First-principles data

With an optimally tuned hybrid (PBE-based, with a spin-orbit correction), we obtain for orthorhombic K2 Sn1 Te2 in Cmc2₁ a min. direct gap minus E_g (optimally tuned hybrid DFT) of 0.04 eV.
Calculations on trigonal O6 Sc2 Te1 in P321 with an optimally tuned hybrid (PBE-based, with a spin-orbit correction) yield a min. direct gap minus E_g (optimally tuned hybrid DFT) of 0.10 eV.
With an optimally tuned hybrid (PBE-based, with a spin-orbit correction), we obtain for Sr3Ga2As4 in C2/c a min. direct gap minus E_g (optimally tuned hybrid DFT) of 0.11 eV.
With an optimally tuned hybrid (PBE-based, with a spin-orbit correction), we obtain for rhombohedral Bi6 O12 Te1 in R-3 a min. direct gap minus E_g (optimally tuned hybrid DFT) of 0.27 eV.
Calculations on sulvanite-type Cu₃VSe₄ with an optimally tuned hybrid (PBE-based, with a spin-orbit correction) yield a min. direct gap minus E_g (optimally tuned hybrid DFT) of 0.36 eV.
Calculations on cubic Hf1 Se8 Sr6 in Fm-3m with an optimally tuned hybrid (PBE-based, with a spin-orbit correction) yield a min. direct gap minus E_g (optimally tuned hybrid DFT) of 0.00 eV.
Calculations on trigonal F6 Hg1 Mg2 in P-31m with an optimally tuned hybrid (PBE-based, with a spin-orbit correction) yield a min. direct gap minus E_g (optimally tuned hybrid DFT) of 0.73 eV.
With an optimally tuned hybrid (PBE-based, with a spin-orbit correction), we obtain for orthorhombic Be1 Cd1 Se2 in Pna2₁ a min. direct gap minus E_g (optimally tuned hybrid DFT) of 0.00 eV.
Calculations on tetragonal Al1 Cu1 Te4 Zn2 in I-42m with an optimally tuned hybrid (PBE-based, with a spin-orbit correction) yield a min. direct gap minus E_g (optimally tuned hybrid DFT) of 0.00 eV.
Calculations on monoclinic Ge1 O6 Po2 in P2₁/c with an optimally tuned hybrid (PBE-based, with a spin-orbit correction) yield a min. direct gap minus E_g (optimally tuned hybrid DFT) of 0.06 eV.
With an optimally tuned hybrid (PBE-based, with a spin-orbit correction), we obtain for tetragonal Cu2 S4 Sn1 Zn1 in I-42m a min. direct gap minus E_g (optimally tuned hybrid DFT) of 0.00 eV.
Calculations on monoclinic Cd1 Cu2 S3 Se1 Si1 in Cm with an optimally tuned hybrid (PBE-based, with a spin-orbit correction) yield a min. direct gap minus E_g (optimally tuned hybrid DFT) of 0.00 eV.